{"formula": "monoclinic PdPtIr2Si4", "sg": "Pm", "case": "+0.8% biaxial strain in the (001) plane", "xc": "PET-MAD-S 1.6 (machine-learned potential)", "energy relative to the unstrained cell [meV/atom]": 1.839, "mean in-plane stress, positive in tension [GPa]": 2.493}
{"formula": "tetragonal PdLi2H4", "sg": "I4/mmm", "case": "+3% biaxial strain in the (001) plane, other dimensions held", "xc": "r2SCAN", "energy relative to the unstrained cell [meV/atom]": 3.580, "mean in-plane stress, positive in tension [GPa]": 2.556}
{"formula": "Al4P2AsSb", "sg": "Pmm2", "case": "+3% uniaxial strain along [001]", "xc": "PBEsol", "energy relative to the unstrained cell [meV/atom]": 4.655, "uniaxial stress, positive in tension [GPa]": 2.254}
{"formula": "zinc-blende SiGe", "sg": "F-43m", "case": "+1% biaxial strain in the (001) plane", "xc": "MACE-MPA-0 (machine-learned potential)", "energy relative to the unstrained cell [meV/atom]": 1.581, "mean in-plane stress, positive in tension [GPa]": 1.160}
{"formula": "WMo3S8", "sg": "P-6m2", "case": "+2% biaxial strain in the (0001) plane, other dimensions held", "xc": "PET-OMat-S+D3(BJ) (machine-learned potential)", "energy relative to the unstrained cell [meV/atom]": 11.53, "mean in-plane stress, positive in tension [GPa]": 5.111}
{"formula": "rhombohedral C", "sg": "R-3m", "case": "+2.4% biaxial strain in the (0001) plane", "xc": "vdW-DF2", "energy relative to the unstrained cell [meV/atom]": 33.80, "mean in-plane stress, positive in tension [GPa]": 23.28}
{"formula": "rhombohedral InSc3YN5", "sg": "R3m", "case": "+2.25% shear strain between [1-100] and [0001]", "xc": "PET-OMat-S (machine-learned potential)", "energy relative to the unstrained cell [meV/atom]": 1.897, "shear stress [GPa]": 2.188}
{"formula": "orthorhombic NiPt2Pd", "sg": "Pmmm", "case": "-1.2% uniaxial strain along [010]", "xc": "PET-OMat-S (machine-learned potential)", "energy relative to the unstrained cell [meV/atom]": 0.629, "uniaxial stress, positive in tension [GPa]": -1.175}
{"formula": "tetragonal NiMn3N", "sg": "P-4m2", "case": "+2.4% biaxial strain in the (001) plane, other dimensions held", "xc": "SevenNet-l3i5 (machine-learned potential)", "remark": "doubtful", "energy relative to the unstrained cell [meV/atom]": 12.29, "mean in-plane stress, positive in tension [GPa]": 6.625}
{"formula": "monoclinic SnZnO3", "sg": "C2/m", "case": "-1.5% uniaxial strain along [001]", "xc": "MACE-MPA-0 (machine-learned potential)", "energy relative to the unstrained cell [meV/atom]": 0.966, "uniaxial stress, positive in tension [GPa]": -1.550}
{"formula": "tetragonal AgLuS2", "sg": "I41/amd", "case": "-1.6% biaxial strain in the (100) plane", "xc": "PET-OMat-S (machine-learned potential)", "energy relative to the unstrained cell [meV/atom]": 3.397, "mean in-plane stress, positive in tension [GPa]": -1.867}
{"formula": "hexagonal AgK5S3", "sg": "P-62m", "case": "+0.5% biaxial strain in the (0001) plane", "xc": "PET-OMat-S (machine-learned potential)", "energy relative to the unstrained cell [meV/atom]": 0.296, "mean in-plane stress, positive in tension [GPa]": 0.271}
{"formula": "orthorhombic Zn2MgSe3", "sg": "Imm2", "case": "+1.5% uniaxial strain along [001]", "xc": "PET-OMat-S (machine-learned potential)", "energy relative to the unstrained cell [meV/atom]": 0.704, "uniaxial stress, positive in tension [GPa]": 0.624}
{"formula": "Ta2VC3", "sg": "Immm", "case": "-1.5% biaxial strain in the (100) plane", "xc": "LDA", "remark": "doubtful", "energy relative to the unstrained cell [meV/atom]": 11.11}
{"formula": "hexagonal CoIrMn2Ge2", "sg": "P-6m2", "case": "+2% biaxial strain in the (0001) plane", "xc": "MACE-MPA-0 (machine-learned potential)", "energy relative to the unstrained cell [meV/atom]": 13.26, "mean in-plane stress, positive in tension [GPa]": 7.503}
{"formula": "orthorhombic PtCo4Fe3", "sg": "Cmmm", "case": "-2.4% uniaxial strain along [001]", "xc": "EAM (force field)", "remark": "doubtful: it relaxed to a cell whose proportions differ from the given one's by over 8%", "energy relative to the unstrained cell [meV/atom]": 4.299, "uniaxial stress, positive in tension [GPa]": -4.888}
{"formula": "Hf2TiSiO8", "sg": "I-4m2", "case": "+1.2% uniaxial strain along [110]", "xc": "PBEsol", "energy relative to the unstrained cell [meV/atom]": 0.756, "uniaxial stress, positive in tension [GPa]": 1.798}
{"formula": "cotunnite (PbCl2)", "sg": "Pnma", "case": "+2.25% biaxial strain in the (010) plane, other dimensions held", "xc": "PBEsol", "energy relative to the unstrained cell [meV/atom]": 2.915, "mean in-plane stress, positive in tension [GPa]": 1.060}
{"formula": "orthorhombic Hf3CaBa2O9", "sg": "Amm2", "case": "-2.4% uniaxial strain along [100]", "xc": "PBE", "remark": "doubtful", "energy relative to the unstrained cell [meV/atom]": 7.989}
{"formula": "monoclinic NbTaO5", "sg": "Pm", "case": "+2% biaxial strain in the (001) plane", "xc": "PET-OMat-S (machine-learned potential)", "energy relative to the unstrained cell [meV/atom]": 15.25, "mean in-plane stress, positive in tension [GPa]": 8.371}
{"formula": "rhombohedral CdPSe3", "sg": "R-3", "case": "-1% biaxial strain in the (0001) plane", "xc": "PET-OMAD-S+D3(BJ) (machine-learned potential)", "energy relative to the unstrained cell [meV/atom]": 1.417, "mean in-plane stress, positive in tension [GPa]": -1.027}
{"formula": "orthorhombic TaTi", "sg": "Cmmm", "case": "+0.5% biaxial strain in the (010) plane", "xc": "EAM (force field)", "energy relative to the unstrained cell [meV/atom]": 0.663, "mean in-plane stress, positive in tension [GPa]": 1.177}
{"formula": "trigonal ZnCdS2", "sg": "P3m1", "case": "+1% uniaxial strain along [0001]", "xc": "AM05", "energy relative to the unstrained cell [meV/atom]": 0.696, "uniaxial stress, positive in tension [GPa]": 0.962}
{"formula": "Ti5C2N3", "sg": "I4/mmm", "case": "-1.5% uniaxial strain along [001]", "xc": "PET-OMat-S (machine-learned potential)", "energy relative to the unstrained cell [meV/atom]": 3.383, "uniaxial stress, positive in tension [GPa]": -7.562}